Calculated properties

DFT (r2SCAN) predicts that Ca2AlTaO6 [P21/c] has a mean κ_lat at room temperature with no phonon–isotope scattering (r2SCAN phonon BTE) of 6.48 W/mK and a proportion of heat-carrying phonon scattering due to four-phonon interactions in an r2SCAN BTE calculation at room temperature of 6 %. DFT (r2SCAN) predicts that delafossite CuGaO2 [R-3m] (temperature: 300, grain: 20) has a mean κ_lat at room temperature with no phonon–isotope scattering (r2SCAN phonon BTE) of 31.58 W/mK, a mean phonon Γ/ω at room temperature (r2SCAN BTE) of 1.7 %, a relative coherence contribution to the lattice thermal conductivity at room temperature (BTE, r2SCAN) of 0.0 % and a proportion of heat-carrying phonon scattering due to four-phonon interactions in an r2SCAN BTE calculation at room temperature of 12 %. DFT (r2SCAN) predicts that RaF2 [Fm-3m] has a mean κ_lat at room temperature with no phonon–isotope scattering (r2SCAN phonon BTE) of 8.63 W/mK and a proportion of heat-carrying phonon scattering due to four-phonon interactions in an r2SCAN BTE calculation at room temperature of 11 %. DFT (r2SCAN) gives stetindite (CeO4Si) a mean κ_lat at room temperature with no phonon–isotope scattering (r2SCAN phonon BTE) of 11.19 W/mK and a proportion of heat-carrying phonon scattering due to four-phonon interactions in an r2SCAN BTE calculation at room temperature of 5 %. DFT (r2SCAN) predicts that Mg2O4Pd [Imma] has a mean κ_lat at room temperature with no phonon–isotope scattering (r2SCAN phonon BTE) of 40.60 W/mK and a proportion of heat-carrying phonon scattering due to four-phonon interactions in an r2SCAN BTE calculation at room temperature of 3 %.